Crystal & Space group & System & Method & Remark & Result \\
\hline
unmodified NiAl (110) surface & - & ordered monolayer of the carboxylic acid C13H26O2 (R-COOH → RCOO* + ½ H2, R = dodecyl), 4.33 molecules per square nanometre, with 1 in the computational cell & rev-vdW-DF2 & this kind of calculation missed its lab check; such tilts were far too large & chain tilt angle from the surface normal 40 ° \\
2×1 reconstructed (001) surface of 3C-SiC covered with H & - & neutral N atom on Si's site, lateral cell area of 1.52 nm² & HSE06-D3(BJ)//r2SCAN+rVV10 & r2SCAN+rVV10 missed its lab check; includes a rearrangement of the surface; its electronic state is in doubt; the dopant has lost some of that site's bonds & segregation energy from the ninth to the top atomic layer, negative if favourable -3.36 eV \\
amorphous In-Ga-Zn oxide (In:Ga:Zn = 3:2:1) & - & O atom (bonded to 1 In, 1 Ga and 1 Zn; 3.15 Å from the defect) at interstitial H (charge -1; as a hydroxyl; nearest metals Ga at 2.3 Å, In at 2.3 Å, In at 2.6 Å, In at 2.9 Å and Ga at 2.9 Å) & HSE06 on r2SCAN geometries & such values missed their lab check; a learned potential made the glass; it may ionize in a larger cell; metals trap two of the electrons, and in HSE06 such forms are almost never as stable as charge +1 & nuclear quadrupole coupling constant C_Q of ¹⁷O 5.93 MHz \\
aqueous cleavage of the Si-Si bond of Si(OH)3-SiH2PH2 (a cluster model of phosphorus-doped silicon) by HF & - & 1 M etchant, 3 more waters treated explicitly, associative channel & LC-ωPBE-D3(BJ)/SMD//B3LYP-D4 & this method missed its lab check & Gibbs energy change ΔG for forming the prereaction complex from the separated reactants at 25 °C 21.5 kJ mol⁻¹; Gibbs free energy change at 25 °C from the separated reactants to transition state 1 (Si-F bond-forming step) 57.3 kJ mol⁻¹; Gibbs free energy at 25 °C of adduct intermediate Int1 referenced to the infinitely separated reactants 41.1 kJ mol⁻¹; free energy of the second transition state (Si–Si bond breaking) with respect to the isolated reactants at 25 °C 90.2 kJ mol⁻¹; G(INT2) − G(separated reactants) at 25 °C (bond broken, new group on the center) 72.6 kJ mol⁻¹; relative Gibbs energy of the third transition state (hydrogen transfer, 25 °C, separated reactants = 0) 69.3 kJ mol⁻¹ \\
aqueous ligand substitution [WO2(C2H3O2)(OH)(H2O)2] + C2H4O2 → [WO2(C2H4O2)2(OH)2] + H2O & - & ligand, in any protonation state: acetate & ωB97M-V/SMD//B3LYP-D4 with 12 explicit outer waters plus a DLPNO-CCSD(T) correction found without them & not checked against measurements, and ωB97M-V/SMD's mean absolute error on binding constants is 2.5 log units & log10 equilibrium constant (25 °C) -4.0 \\
titanium diboride & P6/mmm & vacancy-mediated Os diffusion, replacing titanium, with a titanium-site vacancy as its partner & RPBE on r2SCAN geometries & not checked against measurements; may not be converged with the cell's size & impurity–vacancy binding energy (positive if attractive) 0.88 eV \\
zinc-blende Si0.5Ge0.5 & - & vanadium in an interstitial position, atomically ordered alloy, minimum-energy site along the migration pathway & DFT-r2SCAN & not checked against measurements & defect relaxation volume for q = 0 3.9 Å^3 \\
In-Ga-O in the amorphous phase (In:Ga at. ratio 2:1) & - & O atom (bonded to 3 In and 1 Ga; 3.55 Å from the defect) at interstitial H (charge -1; as a hydroxyl; nearest metals Ga at 2.4 Å, In at 2.6 Å, Ga at 2.8 Å, In at 3.0 Å and In at 3.1 Å) & DFT-r2SCAN & such values missed their lab check; a learned potential made the glass; metals trap two of the electrons, and in HSE06 such forms are almost never as stable as charge +1 & nuclear quadrupole coupling constant C_Q of ¹⁷O -2.12 MHz; electric-field-gradient (EFG) asymmetry η 0.35 \\
amorphous In-Ga-Zn oxide (In:Ga:Zn = 2:3:1) & - & O atom (bonded to 2 In and 1 Ga; 3.45 Å from the defect) at interstitial H (charge +1; as a hydroxyl; nearest metals Zn at 2.5 Å, Ga at 2.6 Å, In at 2.6 Å, In at 2.7 Å and In at 2.7 Å) & DFT-r2SCAN & such values missed their lab check; a learned potential made the glass & nuclear quadrupole coupling constant C_Q of ¹⁷O 5.23 MHz; electric-field-gradient (EFG) asymmetry η 0.61 \\
F-43m AlSb host with germanium incorporated at 1.56% of the antimony lattice positions (2.7×10²⁰ cm⁻³) & - & periodic impurity array (q = 0), undoped r2SCAN+rVV10 latt. params., w/o SOC & TASK on r2SCAN geometries & not checked against measurements & E_V − E_F (undoped host with the same number of holes in jellium) 0.115 eV \\
clean α-Al2O3(0001) & - & Si atom (in Cl2Si; bonded to 2 Cl, and to 3 O of the surface) of the adsorbed product of the step SiCl3* → SiCl2* + Cl* (earlier: Si2Cl6 dissociates at its bond to SiCl3; SiCl3 = trichlorosilyl), at a coverage of 0.73/nm² & HSE06 ΔSCF on r2SCAN+rVV10 geometries & its lab check passed, but had no case like this; the product may have lower forms; less sure, as electrons probably drifted into a level that the hole pulls down & Si 2p3/2 core ionization energy (relative to the vacuum level of the surface with no adsorbate, calibrated using one experimental peak) 109.06 eV \\
the reaction HCOOH* → HCO* + OH* on Ir(211) precovered with 1.6 (MeCp) per nm² & - & 1.82 nm² cell & rev-vdW-DF2 & - & length of the breaking C-O bond in the transition state 1.83 angstrom; abs(ν_imag) at the TS, rigid slab 275 cm-1; net atomic Bader charges summed over the adsorbate in the transition state -0.65 e; zero-point energy contribution to the forward activation barrier -0.04 eV \\